Crystal  Symmetry  System  Functional  Result
SrFeCoSi2  #119  (001) plane strained biaxially by +2.25%  r²SCAN  lowest q = 0 optical phonon frequency ν_opt (minus sign if imaginary) 145.1 cm^-1
Cu2InAlSeS3  #1  -  GAM  electron effective mass m* 0.18 m0